{"formula": "gallium arsenide", "case": "tin atom occupying an arsenic lattice site, charge 0, spin 1/2, about C1 symmetry, nucleus: Ga with 3 As at 2.45 to 2.46 Å and 1 Sn at 2.54 Å, 2.54 Å from the atom with the most spin", "xc": "PBEsol on HSE06 geometries", "remark": "probably depends on the cell's size; sensitive to the k-mesh; rough, as it's sensitive to the k-mesh; the isotropic part lacks core polarization", "isotropic hf interaction constant a of ⁶⁹Ga [MHz]": -23.1, "anisotropic part (A∥ − a_iso)/2 of the ⁶⁹Ga hyperfine interaction [MHz]": -0.71}
{"formula": "an N vacancy near the interface of HfO2 on GaN(0001)", "case": "6.2 Å into the GaN from interface 2, the N face, (000-1), of GaN against HfO2, at a site bonded to 4 Ga", "xc": "HSE06", "remark": "one site in one model; this method missed its lab check", "+1/0 CTL referenced to the VBM of amorphous HfO2 [eV]": 3.70, "trap level (+1/0) below EC of a-HfO2 [eV]": 1.85, "trap energy ET − EV for the 0/-1 transition, with respect to the GaN valence band [eV]": 3.09, "Ec − E(0/-1), GaN [eV]": 0.12, "0/-1 CTL referenced to the VBM of amorphous HfO2 [eV]": 3.71, "trap level (0/-1) below EC of a-HfO2 [eV]": 1.84}
{"formula": "a-GaZnO (Ga:Zn = 1:1)", "case": "Ga atom (bonded to 4 O; 3.83 Å from the defect) at an O vacancy holding one H (charge +1; as H on metal; the missing O was bonded to 2 Ga and 1 Zn; nearest metals Ga at 1.8 Å, Ga at 1.9 Å, Zn at 2.6 Å, Zn at 2.9 Å and Ga at 3.3 Å)", "xc": "HSE06 on r2SCAN geometries", "remark": "such values missed their lab check; a learned potential made the glass", "⁷¹Ga QCC (C_Q) [MHz]": 9.9}
{"formula": "amorphous Si3N4 slab bearing 4.3 NH2 and 4.3 NH per square nanometer of surface", "case": "etch step (*N)SiF3 + H2O(g) → *NH + SiF3(OH)(g) (H2O breaking the last Si-N back bond; once the site has reacted with 2 HF), initial d(Si-F) = 1.58, 1.58, 1.58 Å and d(Si-N) = 1.67 Å at the reacting Si, 1.67 Å bond broken, cell area 1.16 nm²", "xc": "HSE06-D3(BJ)//r2SCAN+rVV10", "remark": "r2SCAN+rVV10 missed its lab check on barriers; a lower path may exist; its edge-sharing tetrahedra may be unusually reactive; one patch of a glass that a learned potential made; one site of one small amorphous model; the surface is metastable, as it has a lower form", "ΔE‡ relative to the adsorbed reactants [eV]": 1.36, "transition-state energy relative to the separated reactants [eV]": 0.96, "Ea,rev (from adsorbed products) [eV]": 1.64}
{"formula": "wurtzite GaN", "sg": "P63mc", "case": "Al on Ga's site next to Cd on Ga's site, charge -1, atom: N with 1 Al at 1.84 Å, 2 Ga at 1.90 to 1.91 Å and 1 Cd at 2.19 Å, 1.8 Å from the defect", "xc": "r2SCAN", "N Bader charge q (ground state) [e]": -1.79, "defect-induced change in the Bader charge on nitrogen [e]": -0.18}
{"formula": "single Mn adatom on single-layer WS2 with its in-plane lattice constant expanded by 3% in both directions", "xc": "HSE06//r2SCAN+rVV10", "remark": "the same calculation in r2SCAN+rVV10 missed its lab check on barriers; the program warned about an electronic state; may depend on the cell and k-mesh; functionals disagree on its spin", "minimum activation energy for surface diffusion by hopping [eV]": 0.222}
{"formula": "sublimation Zn2(C9H18NO)2(Et)2(s) → Zn2(C9H18NO)2(Et)2(g) (C9H18NO has SMILES CC1(C)CCCC(C)(C)N1[O-])", "case": "molecular crystal (P-1, 1 f.u. per primitive cell), disordered crystal modelled with a single ordered arrangement", "xc": "PBE0-D4//rev-vdW-DF2", "remark": "the same calculation in rev-vdW-DF2 missed its lab check on differences between like compounds", "electronic sublimation energy (no vibrational corrections) [kJ mol⁻¹]": 120.5, "enthalpy of sublimation at 298 K [kJ mol⁻¹]": 117.3, "D4 vdW part of the vibrationless sublimation energy [kJ mol⁻¹]": 144.7}
{"formula": "trinickel aluminide", "sg": "Pm-3m", "case": "Cu₃Au-type, simple shear on the (111) plane in the [-1-12] direction, other stress components relaxed", "xc": "PBEsol", "strain along the plane normal under 1.4% shear [%]": 0.0, "strain along the plane normal under 3.5% shear [%]": 0.1, "strain along the plane normal under 7% shear [%]": 0.2, "strain along the plane normal under 10.5% shear [%]": 0.6, "strain along the plane normal under 14% shear [%]": 1.2}
{"formula": "rhombohedral perovskite lanthanum aluminate", "case": "erbium atom occupying an aluminum lattice site", "xc": "r2SCAN", "number of unpaired spins in the +1 charge state (4f electrons not counted)": 1, "number of unpaired spins in the 0 charge state (4f electrons not counted)": 0.0}
{"formula": "tetragonal (P42/nmc) ZrO2 with Y on 6.25% of the cation sites and W on 3.12% of the cation sites", "case": "stress-free, one quasi-random Zr29Y2WO64 cell", "xc": "r2SCAN+rVV10", "remark": "this method missed its lab check", "energy difference from the polar Pca2_1 phase, E − E(Pca2_1) [meV per formula unit]": 7.8}
{"formula": "GaAlSb2", "sg": "P-4m2", "case": "Ir on Al's site, an ordered alloy, with the pure elements as reservoirs", "xc": "HSE06", "remark": "a hybrid suits this metal reservoir poorly; not checked against measurements", "formation energy at the VBM for charge state -1 [eV]": 2.83, "formation energy at the VBM for charge state -2 [eV]": 3.88}
{"formula": "ordered Hf0.5Zr0.5O2", "sg": "Pc", "case": "hydrogen interstitial defect neighboring an yttrium atom occupying a zirconium lattice site, spin state with total moment 1 μB for defect charge -1 and 0 μB for defect charge -2, metastable form of the defect at charge -2", "xc": "r2SCAN", "remark": "one charge is never the lowest (negative U); such energies were too low in their lab check", "vertical optical ionization energy, electron to the conduction band, initial charge state -2 [eV]": 4.20}